r2SCAN+rVV10 predicts that Ti(NMe2)4 adsorbed on AlN(0001), with NH2 on three in four of the top Al atoms and NH3 on the rest (1.00 intact molecules per nm²) (remark: the slab has an unscreened polarization field) has a Q_Bader(adsorbate), net of -0.01 e and a vacuum level shift ΔE_vac due to adsorption of -0.06 eV. r2SCAN+rVV10 gives BH3 on amorphous HfO2 with 6.7 OH/nm² (0.84 intact molecules per nm²) (remark: one small patch, and a learned potential made the glass) a Q_Bader(adsorbate), net of 0.05 e and a vacuum level shift ΔE_vac due to adsorption of 0.20 eV. r2SCAN+rVV10 gives 1,2,4-triazole adsorbed on hydroxylated anatase TiO2(001), with 4.7 terminal OH per nm² (0.78 intact molecules per nm²) (remark: the real surface's reconstruction is left out) a Q_Bader(adsorbate), net of 0.10 e and a vacuum level shift ΔE_vac due to adsorption of -0.37 eV. r2SCAN+rVV10 gives TiF4 adsorbed on bare NiAl(110) (coverage 1.08 per nm², intact) a Q_Bader(adsorbate), net of -1.18 e and an adsorption-induced work function change of 0.12 eV. r2SCAN+rVV10 gives atomic F adsorbed on TiN(111), with a full layer of O in the places of the next N (1.08 adsorbates per nm²) (remark: an idealized termination; a bond of the surface opens) a Q_Bader(adsorbate), net of -0.61 e, an adsorption-induced work function change of -0.04 eV and an absolute Hirshfeld spin moment of the adsorbate of 0.00 μB. rev-vdW-DF2 predicts that the CHNC adsorbate on Co(0001) has an adsorbate net charge from Bader charge analysis of -0.89 e, a ΔΦ upon adsorption (1 adsorbate per 0.85 nm²) of -0.01 eV and a highest harmonic wavenumber of the adsorbate of 2913 cm^-1. r2SCAN+rVV10 gives Si(100)-(2×1) with one H on each dimer atom and adsorbed N2O (0.85 intact molecules per nm²) (remark: at best metastable, as a reacted form is lower in r2SCAN+rVV10) a Q_Bader(adsorbate), net of -0.03 e and a vacuum level shift ΔE_vac due to adsorption of 0.04 eV. r2SCAN+rVV10 gives Ti(NEtMe)4 adsorbed on bare C54-TiSi2(001) (0.64 intact molecules per nm²) (remark: partly dissociated, with a bond stretched by over 18%; the thin slab distorts; the surface is metastable, as it has a lower form; at best metastable, as a reacted form is lower in r2SCAN+rVV10; a bond of the surface opens) a Q_Bader(adsorbate), net of -0.33 e and an adsorption-induced work function change of -0.86 eV. rev-vdW-DF2 gives Ru(CO)3* on O-precovered Ru(0001), 7.9 O nm⁻² (simulation cell of 1.02 nm² in the surface plane) an adsorbate net charge from Bader charge analysis of 0.45 e, a work function change upon adsorption, ΔΦ of -0.48 eV and a highest harmonic wavenumber of the adsorbate of 2060 cm^-1. rev-vdW-DF2 predicts that CCCCC(ads) on IrAl(110) with Al/Ir termination has an adsorbate net charge from Bader charge analysis of -1.54 e, a ΔΦ upon adsorption (1 adsorbate per 1.02 nm²) of -0.07 eV and a highest harmonic wavenumber of the adsorbate of 1735 cm^-1. r2SCAN+rVV10 gives atomic Cl adsorbed on chlorinated α-Al2O3(0001), with 5.1 terminal Cl and 5.1 bridging OH per nm² (0.73 adsorbates per nm²) a Q_Bader(adsorbate), net of -0.27 e, a vacuum level shift ΔE_vac due to adsorption of -0.15 eV and an absolute Hirshfeld spin moment of the adsorbate of 0.57 μB. rev-vdW-DF2 predicts that CH3C(CH)C(CH2)CH3 on CsCl-structured RuSi(110), mixed Ru/Si termination has an adsorbate net charge from Bader charge analysis of -0.89 e, a ΔΦ upon adsorption (1 adsorbate per 0.97 nm²) of -0.92 eV and a highest harmonic wavenumber of the adsorbate of 3085 cm^-1. r2SCAN+rVV10 gives BF3 on clean Ni(111) (1.20 intact molecules per nm²) a Q_Bader(adsorbate), net of -0.08 e, an adsorption-induced work function change of -0.11 eV and an absolute Hirshfeld spin moment of the adsorbate of 0.00 μB. r2SCAN+rVV10 gives In(NMe2)3 adsorbed on hydroxylated bixbyite In2O3(111), with 3.4 bridging OH per nm² (0.56 intact molecules per nm²) (remark: at best metastable, as a reacted form is lower in r2SCAN+rVV10; a bond of the surface opens) a Q_Bader(adsorbate), net of 0.14 e and a vacuum level shift ΔE_vac due to adsorption of -0.21 eV. r2SCAN+rVV10 predicts that PH3 adsorbed on fluorinated monoclinic ZrO2(-111), with 18.0 F per nm² (coverage 0.75 per nm², intact) (remark: the surface is metastable, as it has a lower form; a bond of the surface opens) has a Q_Bader(adsorbate), net of 0.16 e and a vacuum level shift ΔE_vac due to adsorption of -0.47 eV. rev-vdW-DF2 gives Mo((CH3)3CN)2(HN(CH3)2)(N(CH3)2)(NH2) adsorbed on Mo/N-terminated β-Mo2N(001) (remark: some starts fell apart, so it may be short-lived) an adsorbate net charge from Bader charge analysis of -1.28 e, a ΔΦ upon adsorption (1 adsorbate per 1.62 nm²) of -1.37 eV and a highest harmonic wavenumber of the adsorbate of 3437 cm^-1. rev-vdW-DF2 gives OH adsorbed on Co/Si-terminated CoSi2(110) an adsorbate net charge from Bader charge analysis of -0.86 e, a ΔΦ upon adsorption (1 adsorbate per 1.21 nm²) of -0.29 eV and a highest harmonic wavenumber of the adsorbate of 3556 cm^-1. rev-vdW-DF2 predicts that AlHCp adsorbed on Al-terminated Al3Ti(110) has an adsorbate net charge from Bader charge analysis of -0.72 e, a ΔΦ upon adsorption (1 adsorbate per 1.4 nm²) of -0.36 eV and a highest harmonic wavenumber of the adsorbate of 3132 cm^-1. rev-vdW-DF2 predicts that MoO2Br2 adsorbed on Mo(110) precovered with 10.7 H per nm² (1.12 nm² cell) (remark: it may split as it lands) has an adsorbate net charge from Bader charge analysis of -1.91 e, a work function change upon adsorption, ΔΦ of 0.34 eV and a highest harmonic wavenumber of the adsorbate of 565 cm^-1. rev-vdW-DF2 gives RhCl adsorbed on Rh(111) precovered with 3.0 Cl per nm² (1.01 nm² cell) an adsorbate net charge from Bader charge analysis of -0.21 e, a work function change upon adsorption, ΔΦ of -0.08 eV and a highest harmonic wavenumber of the adsorbate of 241 cm^-1. r2SCAN+rVV10 gives SiCl4 on fluorinated rutile GeO2(110) (5.6 terminal F and 5.6 bridging F per nm²) (0.93 intact molecules per nm²) a Q_Bader(adsorbate), net of 0.03 e and a vacuum level shift ΔE_vac due to adsorption of -0.09 eV. rev-vdW-DF2 gives Ni(CH3C(O)CHC(CH2)O)/NiSi(111) (Ni/Si-terminated) an adsorbate net charge from Bader charge analysis of -1.47 e, a ΔΦ upon adsorption (1 adsorbate per 1.16 nm²) of -0.61 eV and a highest harmonic wavenumber of the adsorbate of 3096 cm^-1. rev-vdW-DF2 gives CO adsorbed on the Cl-precovered (2.4 nm⁻²), Si-terminated (112) surface of tetragonal MoSi2 (simulation cell of 1.65 nm² in the surface plane) an adsorbate net charge from Bader charge analysis of -0.42 e, a work function change upon adsorption, ΔΦ of 0.04 eV and a highest harmonic wavenumber of the adsorbate of 1904 cm^-1. r2SCAN+rVV10 gives Hf(OEt)4 adsorbed on β-Si3N4(0001) with 6.0 NH2 and 6.0 NH per nm² (0.67 intact molecules per nm²) a Q_Bader(adsorbate), net of -0.08 e and a vacuum level shift ΔE_vac due to adsorption of 0.23 eV. rev-vdW-DF2 gives hydrogen adatom on NH-precovered iridium (111) (5.8 × 10¹⁴ NH per cm²) (simulation cell of 1.03 nm² in the surface plane) an adsorbate net charge from Bader charge analysis of -0.12 e, a work function change upon adsorption, ΔΦ of 0.02 eV and a highest harmonic wavenumber of the adsorbate of 2077 cm^-1. r2SCAN+rVV10 gives SiMe2(NMe2)2 adsorbed on bare θ-TaN(0001), ending in Ta (1.12 intact molecules per nm²) (remark: the surface is metastable, as it has a lower form; at best metastable, as a reacted form is lower in r2SCAN+rVV10) a Q_Bader(adsorbate), net of -1.14 e and an adsorption-induced work function change of -1.78 eV. rev-vdW-DF2 gives Ni(CH2CHCH2)Cp adsorbed on Si-terminated NiSi2(111) precovered with 5.2 I per nm² (1.15 nm² cell) an adsorbate net charge from Bader charge analysis of -0.19 e, a work function change upon adsorption, ΔΦ of -0.91 eV and a highest harmonic wavenumber of the adsorbate of 3162 cm^-1. r2SCAN+rVV10 predicts that HBr adsorbed on hydroxylated rutile SnO2(110), with 4.7 terminal OH and 4.7 bridging OH per nm² (0.78 intact molecules per nm²) (remark: at best metastable, as a reacted form is lower in r2SCAN+rVV10) has a Q_Bader(adsorbate), net of -0.01 e and a vacuum level shift ΔE_vac due to adsorption of 0.23 eV. r2SCAN+rVV10 predicts that the enol of pentane-2,4-dione adsorbed on the clean (100) face of MgO (0.71 intact molecules per nm²) (remark: at best metastable, as a reacted form is lower in r2SCAN+rVV10) has a Q_Bader(adsorbate), net of -0.08 e and a vacuum level shift ΔE_vac due to adsorption of -0.64 eV. rev-vdW-DF2 predicts that COH(ads) on RhAl(110) with Al/Rh termination has an adsorbate net charge from Bader charge analysis of -0.30 e, a ΔΦ upon adsorption (1 adsorbate per 1.01 nm²) of -0.41 eV and a highest harmonic wavenumber of the adsorbate of 3494 cm^-1. r2SCAN+rVV10 predicts that CHF3 adsorbed on α-cristobalite SiO2(101) with 2.4 OSiMe3 and 2.4 OH per nm² (coverage 0.61 per nm², intact) (remark: one of several forms of this termination) has a Q_Bader(adsorbate), net of -0.03 e and a vacuum level shift ΔE_vac due to adsorption of 0.14 eV. rev-vdW-DF2 gives Rh(PF3) adsorbed on Si-terminated MnP-type RhSi(011) (axes b < a < c) an adsorbate net charge from Bader charge analysis of -0.49 e, a ΔΦ upon adsorption (1 adsorbate per 1.58 nm²) of 0.18 eV and a highest harmonic wavenumber of the adsorbate of 809 cm^-1.